First-principles data

ZrTa2B6 in P6/mmm, No. 191 (temperature: 1600) was studied in PET-MAD corrected by r²SCAN, where its spread in axial thermal expansivity (largest minus smallest) from 300 to 1600 K, by molecular dynamics with an interatomic potential corrected by density functional theory equals 2.6 10⁻⁶/K.